At the r²SCAN+rVV10 level, cubic GaAs(110) covered by hexagonal InN(11-20) (remark: this method missed its lab check) shows a valence band step from GaAs to InN of -0.61 eV and a conduction band step from GaAs to InN of -1.47 eV. In experiments on the interface of InN with GaAs, the valence band offset is 0.94 eV (in size, (111) face, InN on GaAs(111), type II, photoemission) and the conduction band offset is 1.66 eV (in size, (111) face, InN on GaAs(111), type II, photoemission).